First-principles data

formula & symmetry & method & result \\
\hline
BiAg$_{6}$Cl$_{12}$ & R-3 & HSE & computed E$_{g}$ (direct) 0.27 eV \\
Rb$_{3}$AsCl$_{6}$ & P2$_{1}$/c & HSE & computed E$_{g}$ (direct) 4.49 eV; bandgap calculated with spin–orbit coupling (SOC) 4.36 eV \\
BaMn$_{2}$O$_{9}$P$_{2}$ & C2 & HSE & computed E$_{g}$ (direct) 3.37 eV \\
ZnRbBr$_{3}$ & Cmc2$_{1}$ & HSE & computed E$_{g}$ (direct) 4.81 eV; bandgap calculated with spin–orbit coupling (SOC) 4.68 eV; computed direct band gap with SOC 4.68 eV \\
ScSnF7 & P21 & HSE & computed E$_{g}$ (direct) 7.43 eV; bandgap calculated with spin–orbit coupling (SOC) 7.43 eV; computed direct band gap with SOC 7.43 eV \\
Ba$_{2}$OSe & Cmc2$_{1}$ & HSE & computed E$_{g}$ (direct) 3.08 eV; bandgap calculated with spin–orbit coupling (SOC) 2.96 eV \\
MnAt$_{2}$ & P-3m1 & HSE & computed E$_{g}$ (direct) 3.17 eV; bandgap calculated with spin–orbit coupling (SOC) 2.40 eV \\
BaSb$_{2}$O$_{6}$ & P-31m & HSE & computed E$_{g}$ (direct) 4.94 eV; bandgap calculated with spin–orbit coupling (SOC) 4.83 eV; computed direct band gap with SOC 4.91 eV \\
PtTe2F & C2/m & HSE & computed E$_{g}$ (direct) 0.63 eV; bandgap calculated with spin–orbit coupling (SOC) 0.39 eV; computed direct band gap with SOC 0.54 eV \\
POF & Pna2$_{1}$ & HSE & computed E$_{g}$ (direct) 4.77 eV; bandgap calculated with spin–orbit coupling (SOC) 4.77 eV \\
half-Heusler YNiBi & F-43m & HSE & computed E$_{g}$ (direct) 1.19 eV; bandgap calculated with spin–orbit coupling (SOC) 0.16 eV; computed direct band gap with SOC 0.86 eV \\
Cs2ThF6 & Immm & r²SCAN & computed E$_{g}$ (direct) 7.36 eV; bandgap calculated with spin–orbit coupling (SOC) 7.16 eV \\